- CoHoCsSe3 in No. 63, calculated at 300 K: r²SCAN+rVV10 κ_lat 1.7 W/(m·K), lattice thermal conductivity without isotope scattering 1.7 W/(m·K), lattice thermal conductivity at a crystallite size of 100 nm 1.3 W/(m·K), lattice contribution to the thermal diffusivity 1.2 mm²/s, ρc_v 1.38 MJ/(m³ K), heat-capacity-weighted anharmonic phonon linewidth as a percentage of frequency 1.7
- orthorhombic YF3 in No. 62, calculated at 600 K: r²SCAN lattice thermal conductivity (κl) along [100] 2.8 W/(m·K), lattice thermal conductivity along [010] 2.7 W/(m·K), c-axis lattice thermal conductivity 1.8 W/(m·K)
- CdZnTeSe in Cc, at 300 K: r²SCAN+rVV10 κ_lat 4.9 W/(m·K), lattice thermal conductivity without isotope scattering 4.9 W/(m·K), lattice thermal conductivity at a crystallite size of 100 nm 2.4 W/(m·K), lattice contribution to the thermal diffusivity 3.4 mm²/s, ρc_v 1.42 MJ/(m³ K), heat-capacity-weighted anharmonic phonon linewidth as a percentage of frequency 1.7
- YGeF7 in No. 14, calculated at 600 K: r²SCAN lattice thermal conductivity (κl) along [100] 1.9 W/(m·K), lattice thermal conductivity along [010] 1.8 W/(m·K), c-axis lattice thermal conductivity 1.9 W/(m·K)
- K2GeSe3 in No. 2, calculated at 300 K: r²SCAN+rVV10 κ_lat 0.66 W/(m·K), lattice thermal conductivity without isotope scattering 0.67 W/(m·K), lattice thermal conductivity at a crystallite size of 100 nm 0.57 W/(m·K), lattice contribution to the thermal diffusivity 0.51 mm²/s, ρc_v 1.29 MJ/(m³ K), heat-capacity-weighted anharmonic phonon linewidth as a percentage of frequency 5.2
- AlLiGe in No. 216, calculated at 300 K: r²SCAN κ_lat 18 W/(m·K), lattice thermal conductivity without isotope scattering 19 W/(m·K), lattice thermal conductivity at a crystallite size of 100 nm 8.9 W/(m·K), lattice contribution to the thermal diffusivity 8.9 mm²/s, ρc_v 2.04 MJ/(m³ K), heat-capacity-weighted anharmonic phonon linewidth as a percentage of frequency 0.87
- GaTeCl in No. 58, calculated at 600 K: r²SCAN+rVV10 κ_lat 1.0 W/(m·K), lattice thermal conductivity without isotope scattering 1.0 W/(m·K), lattice thermal conductivity at a crystallite size of 100 nm 0.84 W/(m·K), lattice contribution to the thermal diffusivity 0.71 mm²/s, ρc_v 1.42 MJ/(m³ K), heat-capacity-weighted anharmonic phonon linewidth as a percentage of frequency 5.0
- CuIn5Te8 in P-42m, at 300 K: r²SCAN+rVV10 κ_lat 2.3 W/(m·K), lattice thermal conductivity without isotope scattering 2.4 W/(m·K), lattice thermal conductivity at a crystallite size of 100 nm 1.4 W/(m·K), lattice contribution to the thermal diffusivity 2.0 mm²/s, ρc_v 1.18 MJ/(m³ K), heat-capacity-weighted anharmonic phonon linewidth as a percentage of frequency 1.8
- ZrPr2S5 in No. 62, calculated at 600 K: r²SCAN lattice thermal conductivity (κl) along [100] 1.2 W/(m·K), lattice thermal conductivity along [010] 1.8 W/(m·K), c-axis lattice thermal conductivity 1.5 W/(m·K)
- Mn2CuGeS4 in No. 121, calculated at 300 K: r²SCAN κ_lat 2.5 W/(m·K), lattice thermal conductivity without isotope scattering 2.5 W/(m·K), lattice thermal conductivity at a crystallite size of 100 nm 1.8 W/(m·K), lattice contribution to the thermal diffusivity 1.3 mm²/s, ρc_v 1.85 MJ/(m³ K), heat-capacity-weighted anharmonic phonon linewidth as a percentage of frequency 3.7
- Al2Ba3N4 in No. 52, calculated at 300 K: r²SCAN lattice thermal conductivity (κl) along [100] 1.8 W/(m·K), lattice thermal conductivity along [010] 5.6 W/(m·K), c-axis lattice thermal conductivity 1.7 W/(m·K)
- FeAsS in P21/c, at 300 K: r²SCAN κ_lat 30 W/(m·K), lattice thermal conductivity without isotope scattering 31 W/(m·K), lattice thermal conductivity at a crystallite size of 100 nm 15 W/(m·K), lattice contribution to the thermal diffusivity 12 mm²/s, ρc_v 2.48 MJ/(m³ K), heat-capacity-weighted anharmonic phonon linewidth as a percentage of frequency 0.25
- BaFeRhO6 in P312, at 300 K: r²SCAN+U κ_lat 5.7 W/(m·K), lattice thermal conductivity without isotope scattering 5.7 W/(m·K), lattice thermal conductivity at a crystallite size of 100 nm 4.4 W/(m·K), lattice contribution to the thermal diffusivity 2.5 mm²/s, ρc_v 2.25 MJ/(m³ K), heat-capacity-weighted anharmonic phonon linewidth as a percentage of frequency 1.5
- MoLaN3 in No. 161, calculated at 300 K: r²SCAN κ_lat 5.2 W/(m·K), lattice thermal conductivity without isotope scattering 5.3 W/(m·K), lattice thermal conductivity at a crystallite size of 100 nm 4.0 W/(m·K), lattice contribution to the thermal diffusivity 2.2 mm²/s, ρc_v 2.42 MJ/(m³ K), heat-capacity-weighted anharmonic phonon linewidth as a percentage of frequency 2.5
- MgIn2B2O6 in No. 2, calculated at 600 K: r²SCAN lattice thermal conductivity (κl) along [100] 3.0 W/(m·K), lattice thermal conductivity along [010] 1.9 W/(m·K), c-axis lattice thermal conductivity 1.4 W/(m·K)
- BiLaSr2O6 in No. 14, calculated at 300 K: r²SCAN κ_lat 2.0 W/(m·K), lattice thermal conductivity without isotope scattering 2.0 W/(m·K), lattice thermal conductivity at a crystallite size of 100 nm 1.6 W/(m·K), lattice contribution to the thermal diffusivity 0.90 mm²/s, ρc_v 2.22 MJ/(m³ K), heat-capacity-weighted anharmonic phonon linewidth as a percentage of frequency 4.3